DFT results

layered hexagonal (held flat) AlN with Zn on 25% of the cation sites and Zr on 25% of the cation sites, stress-free, one quasi-random Al24Zn12Zr12N48 cell by HSE06 on r2SCAN+rVV10 geometries (remark: not checked against measurements) → energy relative to the wurtzite phase 117.5 meV per formula unit
cubic zinc-blende GaN with 33.3% of the cations substituted by Sc, 0 GPa, Ga₃₂Sc₁₆N₄₈ quasirandom supercell, single configuration by PBEsol (remark: not checked against measurements) → energy relative to the wurtzite phase 63.0 meV per formula unit
cubic zinc-blende Ga₀.₇₅Sc₀.₂₅N with 2.08% of the cations substituted by In, 0 GPa, Ga₃₅Sc₁₂InN₄₈ quasirandom supercell, single configuration by LDA (remark: not checked against measurements) → energy relative to the wurtzite phase 48.3 meV per formula unit
cubic zinc-blende AlN with 16.7% of the cations substituted by La, 0 GPa, Al₄₀La₈N₄₈ quasirandom supercell, single configuration by r2SCAN+rVV10 (remark: not checked against measurements) → energy relative to the wurtzite phase 55.9 meV per formula unit
h-BN-like bulk AlN (layers kept flat) with 16.7 cat.% Sc filling consecutive basal planes one at a time, variable-cell relaxation to zero stress, Al₄₀Sc₈N₄₈ supercell by r2SCAN+rVV10 (remark: not checked against measurements) → energy relative to the wurtzite phase 144.5 meV per formula unit
halite-structured AlN with a cation-site Be occupancy of 2.08% and an anion-site O occupancy of 2.08%, 0 GPa, Al₄₇BeN₄₇O quasirandom supercell, single configuration by r2SCAN (remark: the same calculation in r2SCAN+rVV10 missed its lab check) → energy relative to the wurtzite phase 346.9 meV per formula unit
zincblende Al₀.₆₇Sc₀.₃₃N with 2.08% of the cations replaced by Be and 2.08% of the anions by O, 0 GPa, Al₃₁Sc₁₆BeN₄₇O quasirandom supercell, single configuration by LDA (remark: not checked against measurements) → energy relative to the wurtzite phase 104.9 meV per formula unit
cubic zinc-blende AlN with 4.17% of the cations substituted by Cr, 0 GPa, Al₄₆Cr₂N₄₈ quasirandom supercell, single configuration by r2SCAN+rVV10 (remark: not checked against measurements) → energy relative to the wurtzite phase 49.2 meV per formula unit
layered hexagonal (held flat) AlN with Be on 4.17% of the cation sites and O on 4.17% of the anion sites, stress-free, one quasi-random Al46Be2N46O2 cell by HSE06 on r2SCAN+rVV10 geometries (remark: not checked against measurements) → energy relative to the wurtzite phase 221.9 meV per formula unit
layered hexagonal phase of Al₀.₇₅Sc₀.₂₅N with a gadolinium cation fraction of 8.33%, constrained to stay flat, 0 GPa, Al₃₂Sc₁₂Gd₄N₄₈ quasirandom supercell, single configuration by PBEsol (remark: not checked against measurements) → energy relative to the wurtzite phase 100.4 meV per formula unit
layered hexagonal phase of Ga₀.₇₅Sc₀.₂₅N with a gadolinium cation fraction of 12.5%, constrained to stay flat, 0 GPa, Ga₃₀Sc₁₂Gd₆N₄₈ quasirandom supercell, single configuration by PBEsol (remark: not checked against measurements) → energy relative to the wurtzite phase 177.9 meV per formula unit
halite-structured AlN with a cation-site Mg occupancy of 2.08% and an anion-site O occupancy of 2.08%, 0 GPa, Al₄₇MgN₄₇O quasirandom supercell, single configuration by PBEsol (remark: the same calculation in r2SCAN+rVV10 missed its lab check) → energy relative to the wurtzite phase 199.3 meV per formula unit
cubic zinc-blende Al₀.₆₇Sc₀.₃₃N with 2.08% of the cations substituted by Lu, 0 GPa, Al₃₁Sc₁₆LuN₄₈ quasirandom supercell, single configuration by PBEsol (remark: not checked against measurements) → energy relative to the wurtzite phase 106.5 meV per formula unit
sphalerite-type AlN with Mg and Si occupying 4.17% and 4.17% of the cation sublattice, respectively, 0 GPa, Al₄₄Mg₂Si₂N₄₈ quasirandom supercell, single configuration by LDA (remark: not checked against measurements) → energy relative to the wurtzite phase 52.8 meV per formula unit
rocksalt-structured AlN with 16.7% of its cation sites taken by Zn and 16.7% by Si, 0 GPa, Al₃₂Zn₈Si₈N₄₈ quasirandom supercell, single configuration by r2SCAN+rVV10 (remark: this method missed its lab check) → energy relative to the wurtzite phase 485.5 meV per formula unit
sphalerite-type AlN with Mg and Ti occupying 12.5% and 12.5% of the cation sublattice, respectively, 0 GPa, Al₃₆Mg₆Ti₆N₄₈ quasirandom supercell, single configuration by r2SCAN+rVV10 (remark: not checked against measurements) → energy relative to the wurtzite phase 36.5 meV per formula unit
layered hexagonal phase of Ga₀.₇₅Sc₀.₂₅N with an aluminum cation fraction of 16.7%, constrained to stay flat, 0 GPa, Ga₂₈Sc₁₂Al₈N₄₈ quasirandom supercell, single configuration by LDA (remark: not checked against measurements) → energy relative to the wurtzite phase 214.3 meV per formula unit
rock-salt Al₀.₆₇Sc₀.₃₃N doped with 2.08 at.% In (cation basis), 0 GPa, Al₃₁Sc₁₆InN₄₈ quasirandom supercell, single configuration by LDA (remark: the same calculation in r2SCAN+rVV10 missed its lab check) → energy relative to the wurtzite phase 19.9 meV per formula unit
zb-Al₀.₆₇Sc₀.₃₃N with 18.8% of the cations replaced by Zn and 6.25% of the N sites left vacant for charge compensation, 0 GPa, Al₂₃Sc₁₆Zn₉N₄₅ quasirandom supercell, single configuration by LDA (remark: not checked against measurements) → energy relative to the wurtzite phase 120.9 meV per formula unit
layered hexagonal phase of Al₀.₈₃Sc₀.₁₇N with a lutetium cation fraction of 4.17%, constrained to stay flat, 0 GPa, Al₃₈Sc₈Lu₂N₄₈ quasirandom supercell, single configuration by HSE06 on r2SCAN+rVV10 geometries (remark: not checked against measurements) → energy relative to the wurtzite phase 147.6 meV per formula unit
cubic zinc-blende ZnO with 50% of the cations substituted by Ca, 0 GPa, Zn₂₄Ca₂₄O₄₈ quasirandom supercell, single configuration by r2SCAN+rVV10 (remark: not checked against measurements) → energy relative to the wurtzite phase 83.7 meV per formula unit
layered hexagonal (held flat) Al0.67Sc0.33N with Gd on 16.7% of the cation sites, stress-free, one quasi-random Al24Sc16Gd8N48 cell by HSE06 on r2SCAN+rVV10 geometries (remark: not checked against measurements) → energy relative to the wurtzite phase 109.8 meV per formula unit
layered hexagonal AlN alloyed with Ca and Ta (25% and 12.5% of the cation sublattice, respectively), flat layers imposed, 0 GPa, Al₃₀Ca₁₂Ta₆N₄₈ quasirandom supercell, single configuration by LDA (remark: not checked against measurements) → energy relative to the wurtzite phase 106.2 meV per formula unit
zinc blende GaN with Zn on 16.7% of the cation sites and Ti on 16.7% of the cation sites, stress-free, one quasi-random Ga32Zn8Ti8N48 cell by PBEsol (remark: not checked against measurements) → energy relative to the wurtzite phase -1.5 meV per formula unit